1. zinc-blende indium arsenide, Ni$_{In}$ defect: DFT-HSE06 (remark: this method missed its lab check) highest stable charge 0.00 e, lowest stable charge -1 e
2. model SiOCH: methylated a-SiO$_{2}$, 2.8 Si-CH$_{3}$ nm⁻², 1.4 OH nm⁻², reaction O-H* + GeCl4 → O-GeCl3* + HCl, 1.45 nm² slab cell, gas phase at 10 Pa: transition-state theory on ωB97M-V//r²SCAN+rVV10 (remark: not checked against measurements; one patch of a glass that a learned potential made; the slab may have a lower form) Arrhenius activation energy of desorption of the gaseous product (250 °C) 0.20 eV, log10 of the rate constant of desorption of the gaseous product in s⁻¹ (250 °C) 12.4
3. N vacancy close to the Si(001)/Si$_{4}$O$_{5}$N$_{2}$ interface, 0.6 Å into the Si from interface 1, at a site bonded to 3 Si, Fermi level at the VBM of Si, against N2 molecules: HISS (remark: one site in one model; not checked against measurements) formation energy (charge +1) 2.95 eV, formation energy (charge -1) 3.82 eV
4. H-loss channel forming GaBr⁻ in DEA to gaseous GaHBr: PBE0-D3(BJ)//ωB97X-D3(BJ) (remark: not checked against measurements) thermochemical threshold energy at 0 K 0.61 eV
5. Ti interstitial within a freestanding 2H-MoS$_{2}$ monolayer: rev-vdW-DF2 most stable charge with Fermi level in mid gap 0.00 e
6. the reaction CH3CHC* → CH2CHC* + H* on Si-terminated Mo3Si(110): optB88-vdW//rev-vdW-DF2 (remark: the same calculation in rev-vdW-DF2 missed its lab check) activation barrier from the adsorbed reactant 1.09 eV
7. [WO$_{2}$Cl(OH)(H$_{2}$O)$_{2}$](aq), singlet with a distorted octahedral ligand arrangement: ωB97M-V/SMD//B3LYP-D4 with no outer waters Wiberg bond order from W to Cl 0.62, lowest Wiberg bond order from W to oxo 1.70, highest Wiberg bond order from W to oxo 1.73, Wiberg bond order from W to hydroxide 0.80, lowest Wiberg bond order from W to water 0.21, highest Wiberg bond order from W to water 0.23
8. cyclo[C(CH3)CH2CH2CH2CH] adsorbed on Ru(0001): rev-vdW-DF2 (remark: this method missed its lab check) adsorption energy (negative if bound) -1.52 eV, formation energy (against CH4(g) and H2(g)) 3.72 eV
9. δ-ZnCl2(100), reaction Zn(NMe2)* + Cl* + HNMe2(g) → Zn(NMe2)2* + HCl(g) at a top Zn atom (originally bonded to 4 Cl), 1.82 nm² cell: RPBE//r²SCAN+rVV10 (remark: not checked against measurements) reaction energy of the ligand's uptake 1.49 eV
10. the gas-phase dissociative electron attachment e⁻ + GaClBr2 → GaClBr⁻ + Br: CCSD(T)//ωB97X-D3(BJ) (remark: not checked against measurements) thermochemical threshold energy at 0 K 0.41 eV
11. Nb$_{2}$B$_{3}$ (No. 63): DFT-PBEsol (remark: not checked against measurements) ballistic conductance per area (across the (111) plane) 0.738 ×10¹⁵ S/m², ballistic conductance per area (mean over all planes) 0.706 ×10¹⁵ S/m²
12. solid Ni(C7H14NS2)2 (C7H14NS2 has SMILES CCCN(CCC)C(=S)[S-]), molecular crystal, space group P-1, 2 formula units per primitive cell, an ordered model of a disordered crystal: rev-vdW-DF2 (remark: this method missed its lab check on differences between like compounds; probably too high, as the crystal has no thermal expansion or disorder; a very soft mode may overstate the entropy and pressure) sublimation entropy at 298 K and 1 bar 292 J/(mol K)
13. rutile TiO2 with 1 Si for Ti in 8 formula units, (101) film clamped to the lattice of IrO2, space group P-1, the ideal rutile cell's axes: PBEsol on r²SCAN+rVV10 geometries (remark: not checked against measurements) mean Born effective charge of Ti along a 6.02 e, mean Born effective charge of Ti along b 5.78 e, mean Born effective charge of Ti along c 7.22 e, mean Born effective charge of Si along a 4.77 e, mean Born effective charge of Si along b 4.64 e, mean Born effective charge of Si along c 5.33 e
14. bond scission in a free Mo(PF$_{3}$)$_{2}$ molecule to form Mo(PF$_{3}$) and PF$_{3}$: B2GP-PLYP-D3(BJ)//ωB97X-D3(BJ) (remark: not checked against measurements; a ground state's spin is unsure) bond dissociation energy at 0 K 1.83 eV
15. clean (110) surface of tungsten, reaction [C8H19O3P]* + Mo(CO)6 → [C8H19O3P]Mo(CO)5* + CO at a full inhibitor layer of octylphosphonic acid (bound by OctPO3H2 → PC8H18O3* + ½ H2; 5.4 per nm²), 1.48 nm² slab cell, gas phase at 10 Pa: transition-state theory on r²SCAN+rVV10 (remark: not checked against measurements; from a constrained structure, not a true saddle; the final products' energy is unknown; with estimated vibrations) log10 of the net rate per site in s⁻¹, ignoring competing reactions (150 °C) -80.2, log10 of the net rate per site in s⁻¹, ignoring competing reactions (250 °C) -65.4, log10 of the net rate per site in s⁻¹, ignoring competing reactions (350 °C) -55.2
16. amorphous Al$_{2}$O$_{3}$ with 7.2 OH groups/nm², surface O atom (bonded to H and 2 Al; accepting an H bond from O, donating an H bond to Cl; 2.5 Å below the adsorbate-free surface's top heavy atom) beside intact adsorbed TaCl5, areal coverage of 0.90 per square nanometer: PBEsol ΔSCF on r²SCAN+rVV10 geometries (remark: its lab check passed, but had no case like this; one small patch, and a learned potential made the glass; the surface is metastable, as it has a lower form; a bond of the surface opens) core-level O 1s binding energy (from the vacuum level of the adsorbate-free surface, calibrated to one measured line) 537.90 eV, core-level O 1s binding-energy shift (relative to the substrate's own line) 1.86 eV
17. gaseous SiMe2(OEt)2, name: diethoxydimethylsilane: ωB97X-D3(BJ) zero-point energy 5.931 eV
18. gas-phase reaction Al(CH3CH(CH2)CH3)2Cl → Al(CH3CH(CH2)CH3)Cl + CH3CH(CH2)CH3: a collision-limit estimate on r²SCAN-D4//PBE0-D3(BJ) with Lindemann falloff (remark: not checked against measurements) log10 of an upper bound on the rate constant in s⁻¹ (300 °C, in 100 Pa of N2) -6.8
19. reaction Co(iPr-amd)* → Co* + iPr-amd* on Co(0001), iPr-amd: N,N'-diisopropylacetamidinate: harmonic transition-state theory on r²SCAN+rVV10//rev-vdW-DF2 (remark: the same calculation in rev-vdW-DF2 missed its lab check on barriers) log10 of the forward rate constant in s⁻¹ (200 °C) 6.8, log10 of the forward rate constant in s⁻¹ (300 °C) 7.8, log10 of the forward rate constant in s⁻¹ (400 °C) 8.5, log10 of the backward rate constant in s⁻¹ (300 °C, per site at unit coverages) 8.6
20. magnesium at the Σ5 [001](210) symmetrical tilt grain boundary in fcc copper, boundary loaded with 1.17 solute atoms per nm²: RPBE (remark: the same calculation in r2SCAN missed its lab check) segregation energy from its most stable site in bulk Cu (negative if bound) (most stable site) -0.50 eV
21. zircon-type hafnium silicate, Mo$_{Hf}$ defect: r²SCAN with HSE06 band edges (remark: a further charge may be stable; the carriers may be the host's own; a charge may not be stable) lowest stable charge -4 e
22. O_i defect in amorphous In-Ga oxide, cation ratio In:Ga = 1:1, site relaxing to an O–O peroxide dimer in the 0 charge state, with neighbors Ga at 1.90 Å and In at 2.18 and 2.53 Å on one end, In at 2.13 and 2.43 Å on the other: DD-PBE0 (remark: a learned potential made the glass; not checked against measurements, and a related check on crystals missed; a single hole may be bound too weakly; one site in one model) effective correlation energy U -0.43 eV
23. TiO$_{2}$ in the rutile structure, (110) film strained 25% of the way to the lattice of IrO2, space group Cmm2: DFT-PBEsol (remark: not checked against measurements) strain energy relative to the stress-free cell 11.2 meV per formula unit, mean in-plane stress (positive if tensile) 2.5 GPa, strain imposed on the film's plane through the basal lattice constant (positive if tensile) -0.66 %, strain imposed on the film's plane through lattice constant c (positive if tensile) 1.83 %
24. gaseous FeF(CO)4, name: tetracarbonylfluoroiron: ωB97X-D3(BJ) Fe-F distance 1.861 Å, shortest Fe-C distance (center to ligand) 1.809 Å, longest Fe-C distance (center to ligand) 1.903 Å, smallest C-Fe-C angle 92 degrees, largest C-Fe-C angle 163 degrees, smallest C-Fe-F angle 85 degrees